Computed values

When copper manganese phosphide (CuMnP) in P4/nmm, #129 is calculated with WC (remark: doubtful: it includes the strain energy of another functional's geometry), the formation energy from the elements is -0.3 eV/atom. We ran DFT (PBE) on Sr2Fe3Au6 in R-3c and found that its formation energy from the elements is -0.3 eV/atom.